First-principles data

NaGaO2 (R-3m)
functional: DFT (r2SCAN)
magnetization M: 0.00 Bohr magnetons per atom

Cu4Zn3 (C2/m)
functional: DFT (r2SCAN)
bulk elastic modulus: 138 GPa

K2Mg2(CO3)3 (P63/mmc)
functional: r2SCAN+rVV10
shear modulus of elasticity: 25 GPa
Young's modulus: 68 GPa

TaIr3 (P63/mmc)
functional: DFT (r2SCAN)
magnetization M: 0.00 Bohr magnetons per atom

Ba2RhIrN2 (I4/mmm)
functional: hybrid DFT (HSE06)
theoretical minimum direct band gap: 0.18 eV

YMn6Sn5Ge (P-6m2)
functional: DFT (r2SCAN)
theoretical Eg: 0.00 eV

GdSc2B6 (C2/m)
functional: DFT (r2SCAN)
magnetization M: 0.82 Bohr magnetons per atom

Na4NiOF4 (Cm)
functional: r2SCAN+U
atomic volume: 11.5 Å^3/atom

Ta2NiC (P63/mmc)
functional: DFT (r2SCAN)
formation energy from the elements: -0.38 eV/atom

KBe4AsSe3 (Amm2)
functional: DFT (r2SCAN)
atomic volume: 21.9 Å^3/atom

LaMgIO6 (P312)
functional: DFT (PBE)
theoretical Eg: 2.66 eV

RbMn2AsTe (I4mm)
functional: r2SCAN+rVV10
formation energy from the elements: -0.77 eV/atom